Computed values

According to DFT-r2SCAN, Ir2S3 (space group Pbcn, No. 60) has a wave-like tunneling fraction of the lattice thermal conductivity at 300 K from the Boltzmann transport equation with r2SCAN of 0.0 %, a highest-to-lowest directional ratio of lattice thermal conductivity κl at 300 K obtained by solving the BTE with r2SCAN force constants of 1.40, a smallest eigenvalue of the κL tensor at 300 K (r2SCAN-BTE) of 22.38 W/m·K, a ⟨Γ/ω⟩ (phonon BTE, r2SCAN, 300 K) of 0.3 %, a lattice contribution to the thermal conductivity at 300 K, maximized over direction (Boltzmann equation, r2SCAN functional) of 31.22 W/m·K and a phonon mean free path at 50% cumulative lattice thermal conductivity at 300 K (BTE, r2SCAN) of 128.6 nm.
According to DFT-r2SCAN, AlSiP3 (space group Pnma, No. 62) has a wave-like tunneling fraction of the lattice thermal conductivity at 300 K from the Boltzmann transport equation with r2SCAN of 3 %, a highest-to-lowest directional ratio of lattice thermal conductivity κl at 300 K obtained by solving the BTE with r2SCAN force constants of 1.28, a smallest eigenvalue of the κL tensor at 300 K (r2SCAN-BTE) of 10.30 W/m·K, a ⟨Γ/ω⟩ (phonon BTE, r2SCAN, 300 K) of 0.7 %, a lattice contribution to the thermal conductivity at 300 K, maximized over direction (Boltzmann equation, r2SCAN functional) of 13.14 W/m·K and an isotropic average of the lattice thermal conductivity tensor at 300 K without isotopic disorder (phonon Boltzmann equation, r2SCAN meta-GGA) of 11.47 W/m·K.
According to r²SCAN+rVV10, CaMg2Sb2 (space group P-3m1, No. 164) has a wave-like tunneling fraction of the lattice thermal conductivity at 300 K from the Boltzmann transport equation with r2SCAN of 1 %, a highest-to-lowest directional ratio of lattice thermal conductivity κl at 300 K obtained by solving the BTE with r2SCAN force constants of 1.10, an isotropic average of the lattice thermal conductivity tensor at 300 K without isotopic disorder (phonon Boltzmann equation, r2SCAN meta-GGA) of 5.96 W/m·K, a 4-phonon to total scattering rate ratio for heat-carrying modes (phonon BTE, r2SCAN, 300 K) of 7 % and a phonon thermal conductivity at 50 nm grain size normalized to the bulk value (r2SCAN with dispersion, 300 K) of 49 %.
At the DFT-r2SCAN level, LiLaO2 (space group P21/c) shows a wave-like tunneling fraction of the lattice thermal conductivity at 300 K from the Boltzmann transport equation with r2SCAN of 21 %, a highest-to-lowest directional ratio of lattice thermal conductivity κl at 300 K obtained by solving the BTE with r2SCAN force constants of 1.27, a smallest eigenvalue of the κL tensor at 300 K (r2SCAN-BTE) of 2.38 W/m·K, a ⟨Γ/ω⟩ (phonon BTE, r2SCAN, 300 K) of 6.6 %, a lattice contribution to the thermal conductivity at 300 K, maximized over direction (Boltzmann equation, r2SCAN functional) of 3.04 W/m·K and a phonon mean free path at 50% cumulative lattice thermal conductivity at 300 K (BTE, r2SCAN) of 18.4 nm.
At the DFT-r2SCAN level, Y2OS2 (space group P21/c) shows a wave-like tunneling fraction of the lattice thermal conductivity at 300 K from the Boltzmann transport equation with r2SCAN of 8 %, a highest-to-lowest directional ratio of lattice thermal conductivity κl at 300 K obtained by solving the BTE with r2SCAN force constants of 1.36, a smallest eigenvalue of the κL tensor at 300 K (r2SCAN-BTE) of 3.36 W/m·K, a ⟨Γ/ω⟩ (phonon BTE, r2SCAN, 300 K) of 1.4 %, a lattice contribution to the thermal conductivity at 300 K, maximized over direction (Boltzmann equation, r2SCAN functional) of 4.57 W/m·K and a phonon mean free path at 50% cumulative lattice thermal conductivity at 300 K (BTE, r2SCAN) of 36.4 nm.
According to DFT-r2SCAN, TiSnO4 (space group P2/c, No. 13) has a wave-like tunneling fraction of the lattice thermal conductivity at 300 K from the Boltzmann transport equation with r2SCAN of 4 %, a highest-to-lowest directional ratio of lattice thermal conductivity κl at 300 K obtained by solving the BTE with r2SCAN force constants of 1.53, a smallest eigenvalue of the κL tensor at 300 K (r2SCAN-BTE) of 9.25 W/m·K, a ⟨Γ/ω⟩ (phonon BTE, r2SCAN, 300 K) of 1.7 %, a lattice contribution to the thermal conductivity at 300 K, maximized over direction (Boltzmann equation, r2SCAN functional) of 14.11 W/m·K and a phonon mean free path at 50% cumulative lattice thermal conductivity at 300 K (BTE, r2SCAN) of 58.7 nm.
At the Boltzmann equation in r²SCAN level, CaCo2PtO6 (space group C2, No. 5) shows a wave-like tunneling fraction of the lattice thermal conductivity at 300 K from the Boltzmann transport equation with r2SCAN of 1 % and a lattice thermal conductivity (κxx + κyy + κzz)/3 at 300 K (r2SCAN, BTE) of 20.48 W/m·K.
At the Boltzmann equation in r²SCAN level, LiCuO (space group I4/mmm, No. 139) shows a wave-like tunneling fraction of the lattice thermal conductivity at 300 K from the Boltzmann transport equation with r2SCAN of 4 %, a lattice thermal conductivity (κxx + κyy + κzz)/3 at 300 K (r2SCAN, BTE) of 7.61 W/m·K, a highest-to-lowest directional ratio of lattice thermal conductivity κl at 300 K obtained by solving the BTE with r2SCAN force constants of 1.25, a smallest eigenvalue of the κL tensor at 300 K (r2SCAN-BTE) of 6.51 W/m·K, a ⟨Γ/ω⟩ (phonon BTE, r2SCAN, 300 K) of 2.3 % and a lattice thermal conductivity κL at 300 K with 20 nm grains (r2SCAN) of 2.9 W/m·K.
According to DFT-r2SCAN, Rh2O3 (space group R-3c, No. 167) has a wave-like tunneling fraction of the lattice thermal conductivity at 300 K from the Boltzmann transport equation with r2SCAN of 0.0 %, a highest-to-lowest directional ratio of lattice thermal conductivity κl at 300 K obtained by solving the BTE with r2SCAN force constants of 1.01, a smallest eigenvalue of the κL tensor at 300 K (r2SCAN-BTE) of 66.47 W/m·K, a ⟨Γ/ω⟩ (phonon BTE, r2SCAN, 300 K) of 0.4 %, a lattice contribution to the thermal conductivity at 300 K, maximized over direction (Boltzmann equation, r2SCAN functional) of 66.81 W/m·K and a phonon mean free path at 50% cumulative lattice thermal conductivity at 300 K (BTE, r2SCAN) of 172.6 nm.
At the DFT-r2SCAN level, LiAlO2 (space group I41/amd, No. 141) shows a wave-like tunneling fraction of the lattice thermal conductivity at 300 K from the Boltzmann transport equation with r2SCAN of 4 %, a lattice thermal conductivity anisotropy κ_max/κ_min at 300 K (r2SCAN) of 1.1, a minimum over directions of the r2SCAN lattice thermal conductivity (LTC) at 300 K of 19.62 W/m·K, a mean phonon Γ/ω (r2SCAN, 300 K) of 4.4 %, a lattice contribution to the thermal conductivity at 300 K, maximized over direction (Boltzmann equation, r2SCAN functional) of 21.10 W/m·K and a phonon mean free path at 50% cumulative lattice thermal conductivity at 300 K (BTE, r2SCAN) of 106.6 nm.
According to DFT-r2SCAN, ilmenite-type ZnSiO3 has a wave-like tunneling fraction of the lattice thermal conductivity at 300 K from the Boltzmann transport equation with r2SCAN of 4 %, a highest-to-lowest directional ratio of lattice thermal conductivity κl at 300 K obtained by solving the BTE with r2SCAN force constants of 1.72, a smallest eigenvalue of the κL tensor at 300 K (r2SCAN-BTE) of 8.51 W/m·K, a mean phonon Γ/ω (r2SCAN, 300 K) of 1.4 %, a lattice contribution to the thermal conductivity at 300 K, maximized over direction (Boltzmann equation, r2SCAN functional) of 14.67 W/m·K and a phonon mean free path at 50% cumulative lattice thermal conductivity at 300 K (BTE, r2SCAN) of 46.7 nm.
According to DFT-r2SCAN, MgAgAs-type LuNiSb has a wave-like tunneling fraction of the lattice thermal conductivity at 300 K from the Boltzmann transport equation with r2SCAN of 1 %, a highest-to-lowest directional ratio of lattice thermal conductivity κl at 300 K obtained by solving the BTE with r2SCAN force constants of 1.00, a smallest eigenvalue of the κL tensor at 300 K (r2SCAN-BTE) of 11.28 W/m·K, a ⟨Γ/ω⟩ (phonon BTE, r2SCAN, 300 K) of 0.8 %, a lattice contribution to the thermal conductivity at 300 K, maximized over direction (Boltzmann equation, r2SCAN functional) of 11.28 W/m·K and a phonon mean free path at 50% cumulative lattice thermal conductivity at 300 K (BTE, r2SCAN) of 52.2 nm.
According to DFT-r2SCAN, LaSb5O12 (space group R-3m) has a wave-like tunneling fraction of the lattice thermal conductivity at 300 K from the Boltzmann transport equation with r2SCAN of 5 %, a highest-to-lowest directional ratio of lattice thermal conductivity κl at 300 K obtained by solving the BTE with r2SCAN force constants of 1.68, a smallest eigenvalue of the κL tensor at 300 K (r2SCAN-BTE) of 3.66 W/m·K, a ⟨Γ/ω⟩ (phonon BTE, r2SCAN, 300 K) of 1.5 %, a lattice contribution to the thermal conductivity at 300 K, maximized over direction (Boltzmann equation, r2SCAN functional) of 6.15 W/m·K and a phonon mean free path at 50% cumulative lattice thermal conductivity at 300 K (BTE, r2SCAN) of 43.9 nm.
According to DFT-r2SCAN, NaSbO3 (space group Fd-3m, No. 227) has a wave-like tunneling fraction of the lattice thermal conductivity at 300 K from the Boltzmann transport equation with r2SCAN of 14 %, a highest-to-lowest directional ratio of lattice thermal conductivity κl at 300 K obtained by solving the BTE with r2SCAN force constants of 1.00, a smallest eigenvalue of the κL tensor at 300 K (r2SCAN-BTE) of 3.77 W/m·K, a mean phonon Γ/ω (r2SCAN, 300 K) of 3.6 %, a lattice contribution to the thermal conductivity at 300 K, maximized over direction (Boltzmann equation, r2SCAN functional) of 3.77 W/m·K and a phonon mean free path at 50% cumulative lattice thermal conductivity at 300 K (BTE, r2SCAN) of 28.4 nm.
At the Boltzmann equation in r²SCAN level, RbZnAlP2 (space group I-4m2, No. 119) shows a wave-like tunneling fraction of the lattice thermal conductivity at 300 K from the Boltzmann transport equation with r2SCAN of 2 % and a lattice thermal conductivity (κxx + κyy + κzz)/3 at 300 K (r2SCAN, BTE) of 4.06 W/m·K.
At the DFT-r2SCAN level, InNbO4 (space group P2/c) shows a wave-like tunneling fraction of the lattice thermal conductivity at 300 K from the Boltzmann transport equation with r2SCAN of 4 %, a highest-to-lowest directional ratio of lattice thermal conductivity κl at 300 K obtained by solving the BTE with r2SCAN force constants of 1.80, a smallest eigenvalue of the κL tensor at 300 K (r2SCAN-BTE) of 6.85 W/m·K, a ⟨Γ/ω⟩ (phonon BTE, r2SCAN, 300 K) of 1.7 %, a lattice contribution to the thermal conductivity at 300 K, maximized over direction (Boltzmann equation, r2SCAN functional) of 12.34 W/m·K and a phonon mean free path at 50% cumulative lattice thermal conductivity at 300 K (BTE, r2SCAN) of 37.9 nm.
At the DFT-r2SCAN level, ThTa2O7 (space group C2/m) shows a wave-like tunneling fraction of the lattice thermal conductivity at 300 K from the Boltzmann transport equation with r2SCAN of 24 %, a highest-to-lowest directional ratio of lattice thermal conductivity κl at 300 K obtained by solving the BTE with r2SCAN force constants of 2.46, a smallest eigenvalue of the κL tensor at 300 K (r2SCAN-BTE) of 1.85 W/m·K, a ⟨Γ/ω⟩ (phonon BTE, r2SCAN, 300 K) of 5.5 %, a lattice contribution to the thermal conductivity at 300 K, maximized over direction (Boltzmann equation, r2SCAN functional) of 4.56 W/m·K and a phonon mean free path at 50% cumulative lattice thermal conductivity at 300 K (BTE, r2SCAN) of 6.4 nm.
According to DFT-r2SCAN, Ba2Cu2ThS5 (space group C2/m, No. 12) has a wave-like tunneling fraction of the lattice thermal conductivity at 300 K from the Boltzmann transport equation with r2SCAN of 7 %, a lattice thermal conductivity anisotropy κ_max/κ_min at 300 K (r2SCAN) of 1.6, a minimum over directions of the r2SCAN lattice thermal conductivity (LTC) at 300 K of 1.49 W/m·K, a mean phonon Γ/ω (r2SCAN, 300 K) of 3.9 %, a lattice contribution to the thermal conductivity at 300 K, maximized over direction (Boltzmann equation, r2SCAN functional) of 2.40 W/m·K and a phonon mean free path at 50% cumulative lattice thermal conductivity at 300 K (BTE, r2SCAN) of 24.5 nm.
According to Boltzmann equation in r²SCAN, half-Heusler ThPtSn has a wave-like tunneling fraction of the lattice thermal conductivity at 300 K from the Boltzmann transport equation with r2SCAN of 2 %, a r2SCAN direction-averaged lattice thermal conductivity κL at 300 K of 4.09 W/m·K, a highest-to-lowest directional ratio of lattice thermal conductivity κl at 300 K obtained by solving the BTE with r2SCAN force constants of 1.00, a smallest eigenvalue of the κL tensor at 300 K (r2SCAN-BTE) of 4.09 W/m·K and a ⟨Γ/ω⟩ (phonon BTE, r2SCAN, 300 K) of 1.2 %.
At the Boltzmann equation in r²SCAN level, PrAcO2Te (space group Pmmn) shows a wave-like tunneling fraction of the lattice thermal conductivity at 300 K from the Boltzmann transport equation with r2SCAN of 3 %, a lattice thermal conductivity (κxx + κyy + κzz)/3 at 300 K (r2SCAN, BTE) of 5.54 W/m·K, a lattice thermal conductivity anisotropy κ_max/κ_min at 300 K (r2SCAN) of 3.7, a minimum over directions of the r2SCAN lattice thermal conductivity (LTC) at 300 K of 2.33 W/m·K and a mean phonon Γ/ω (r2SCAN, 300 K) of 1.3 %.
According to DFT-r2SCAN, CuGaGe2P4 (space group P-42c, No. 112) has a wave-like tunneling fraction of the lattice thermal conductivity at 300 K from the Boltzmann transport equation with r2SCAN of 0.0 %, a highest-to-lowest directional ratio of lattice thermal conductivity κl at 300 K obtained by solving the BTE with r2SCAN force constants of 1.06, a smallest eigenvalue of the κL tensor at 300 K (r2SCAN-BTE) of 50.64 W/m·K, a ⟨Γ/ω⟩ (phonon BTE, r2SCAN, 300 K) of 0.6 %, a lattice contribution to the thermal conductivity at 300 K, maximized over direction (Boltzmann equation, r2SCAN functional) of 53.58 W/m·K and a phonon mean free path at 50% cumulative lattice thermal conductivity at 300 K (BTE, r2SCAN) of 439.8 nm.
According to DFT-r2SCAN, chalcopyrite CuInS2 (space group I-42d, No. 122) has a wave-like tunneling fraction of the lattice thermal conductivity at 300 K from the Boltzmann transport equation with r2SCAN of 2 %, a highest-to-lowest directional ratio of lattice thermal conductivity κl at 300 K obtained by solving the BTE with r2SCAN force constants of 1.08, a smallest eigenvalue of the κL tensor at 300 K (r2SCAN-BTE) of 8.74 W/m·K, a ⟨Γ/ω⟩ (phonon BTE, r2SCAN, 300 K) of 1.9 %, a lattice contribution to the thermal conductivity at 300 K, maximized over direction (Boltzmann equation, r2SCAN functional) of 9.43 W/m·K and a phonon mean free path at 50% cumulative lattice thermal conductivity at 300 K (BTE, r2SCAN) of 221.6 nm.
According to Boltzmann equation in r²SCAN, tetragonal YSF has a wave-like tunneling fraction of the lattice thermal conductivity at 300 K from the Boltzmann transport equation with r2SCAN of 5 %, a r2SCAN direction-averaged lattice thermal conductivity κL at 300 K of 5.47 W/m·K, a highest-to-lowest directional ratio of lattice thermal conductivity κl at 300 K obtained by solving the BTE with r2SCAN force constants of 1.30 and a smallest eigenvalue of the κL tensor at 300 K (r2SCAN-BTE) of 4.56 W/m·K.
At the DFT-r2SCAN level, NaZn2ScS4 (space group P3m1) shows a wave-like tunneling fraction of the lattice thermal conductivity at 300 K from the Boltzmann transport equation with r2SCAN of 4 %, a lattice thermal conductivity anisotropy κ_max/κ_min at 300 K (r2SCAN) of 3.4, a minimum over directions of the r2SCAN lattice thermal conductivity (LTC) at 300 K of 2.17 W/m·K, a mean phonon Γ/ω (r2SCAN, 300 K) of 1.6 %, a lattice contribution to the thermal conductivity at 300 K, maximized over direction (Boltzmann equation, r2SCAN functional) of 7.49 W/m·K and a phonon mean free path at 50% cumulative lattice thermal conductivity at 300 K (BTE, r2SCAN) of 27.6 nm.